the reaction Ru(dmbd)(CO)3* → Ru(dmbd)(CO)2* + CO* on Ru(0001) precovered with 7.5 O per nm² (1.59 nm² cell, dmbd: 2,3-dimethylbutadiene) was studied in RPBE//rev-vdW-DF2, where its E_TS relative to the gas-phase reactant equals 0.82 eV and its ΔE_TS relative to the clean surface (gas-phase reference for both) equals 1.77 eV.

the reaction SiF2* → SiF* + F* on Mo(110) precovered with 10.7 O per nm² (1.12 nm² cell) was studied in rev-vdW-DF2 (remark: this method missed its lab check on clean surfaces' barriers; the layer has a lower arrangement that the search missed; the layer rearranges into a higher form than its reference, and a lower one may exist; any barrier to entering the layer is left out), where its E_TS relative to the gas-phase reactant equals -0.98 eV.